Calculated properties

## Ba2CuZn [R3m]
MACE-MPA-0 (machine-learned potential) results
B<sub>0</sub>: 13 GPa

## CoNi2Sb [P4/mmm]
HSE results
B<sub>0</sub>: 202 GPa

## S1 Sb2 Se1 Te1 [C2/m, monoclinic]
MACE-MPA-0+D3(BJ) (machine-learned potential) results
B<sub>0</sub>: 28 GPa

## Ba3 Cu4 O8 Sr1 [Cm, monoclinic]
MACE-MPA-0 (machine-learned potential) results
B<sub>0</sub>: 82 GPa